First-principles data

Fe2CoNi [P4/mmm], (110) surface, 4.1 Å film / PBE / electronic DOS in a window of about ±0.2 eV centered on the Fermi energy 0.766 states/eV per atom / spin polarization near E_F -58.97 % / maximum site-projected spin moment 2.934 μB